| compound | space group | system | method | remark | result |
|---|---|---|---|---|---|
| Al2Y4O(100) surface | #139 | 6.8 Å film | r2SCAN+rVV10 | - | calculated energy gap 0.00 eV |
| Pd6Pt2Nb | #12 | - | hybrid DFT (HSE06) | - | density of states N(E) averaged over approximately E_F ± 0.2 eV 0.523 states/eV per atom |
| L21 Co2MnSi | - | W-for-Mn substitution (W_{Mn}), 1 in 8 | SevenNet-0 (machine-learned potential) | - | energy of substitution 1.20 eV |
| CuCeOTe(100) surface | #129 | 6.0 Å film | DFT (r2SCAN) | - | VBM depth below vacuum 2.88 eV |
| Y4InSnC2 | P-6m2 | (11-20) surface, 3.6 Å film | DFT (r2SCAN) | - | surface energy 0.98 J/m^2 |
| Y2Ag2Sn | P4/mbm | (100) surface, 15.2 Å film | DFT (r2SCAN) | - | surface energy 1.10 J/m^2 |
| CuNi2Co7 | #156 | - | HSE12 | - | density of states N(E) averaged over approximately E_F ± 0.4 eV 0.259 states/eV per atom; spin polarisation near the Fermi level -16.81 %; maximum spin magnetic moment on a single atom 2.221 Bohr magnetons |
| GeSi5C5Sn | P3 | Al substituting for Si (site 1 of 3), 1 in 15 | DFT (r2SCAN) | - | unit-cell edge length a 5.683 Å; c lattice constant 5.446 Å; average nearest-neighbor distance at the 3-coordinate dopant site 2.003 Å; volume change per atom 0.679 % |
| GaInZnSe3Te | #1 | neutral Te on the Se site (Te_{Se}) (site 3 of 3), 35-atom cell, from the pure elements | hybrid DFT (HSE06) | doubtful: it includes the strain energy of another functional's geometry | defect formation enthalpy ΔH_f 0.54 eV |
| Y2Se3 | #12 | neutral Se vacancy (V_{Se}) (site 1 of 2), 30-atom cell | DFT (PBEsol) | doubtful: the moment doesn't fit the electron count, so bands are partly filled on this k-mesh | net spin magnetisation per cell 1.044 Bohr magnetons; maximum spin magnetic moment on a single atom 0.070 Bohr magnetons |
| FePdTe2 | #164 | - | DFT (LDA) | - | magnetic moment 0.64 μB/atom |
| Ti2CaO4 | #63 | Li-for-Ti substitution (Li_{Ti}), 1 in 12 | r2SCAN+D3(BJ)+SOC | - | density of states N(E) averaged over approximately E_F ± 0.4 eV 0.332 states/eV per atom |
| Sc2Lu2CS3 | #65 | - | DFT (r2SCAN) | - | calculated energy gap 0.00 eV |
| GaZn2Hf2(100) surface | #127 | 6.4 Å film | DFT (PBEsol) | - | surface energy 1.86 J/m^2 |
| Cd4Zn2S5Se | P3m1 | Au substituting for Cd (site 1 of 4), 1 in 12 | DFT (PBEsol) | - | energy of substitution 1.75 eV |
| Al3Co | #63 | - | hybrid DFT (HSE06) | - | density of states N(E) averaged over approximately E_F ± 0.4 eV 0.212 states/eV per atom |